First-principles data

MnCo3Ga4 (P4/mmm), (110) surface, 5.9 Å film by HSEsol -> density of electronic states g(E) within roughly 0.2 eV on either side of the Fermi level 0.282 states/eV per atom, largest local spin magnetic moment μ_spin 4.093 μ_B
Co2Ag2CuRu (C2/m, No. 12) by HSE06 (remark: doubtful: it includes the strain energy of another functional's geometry) -> ΔE_mix vs. P2/m CoAgCu and P2/m CoAgRu 36.81 meV/atom
BaYZn2Ge2 (P-3m1, No. 164) by PBEsol -> ΔEf -0.61 eV per atom
SrTa4O11 (P6_322, No. 182), Fe_Ta (site 2 of 2), 1 of 8 replaced by HSE06 -> cell length c 12.21 angstrom, doped-site bond distance d_avg, averaged over the 6 nearest neighbours 1.908 angstrom, lattice volume change on a per-atom basis -2.113 %